First-principles data

Mg2Cd6S3Se5 (space group Cm, monoclinic) was studied in MACE-MPA-0 (machine-learned potential), where its G_VRH equals 14.53 GPa, its E_Hill equals 39.21 GPa, its Voigt-Reuss-Hill Poisson ratio ν_VRH equals 0.349, its vL (polycrystal) equals 3.733 km s⁻¹, its S-wave velocity of the polycrystalline material equals 1.796 km s⁻¹ and its Debye temperature from elastic constants equals 198.1 K.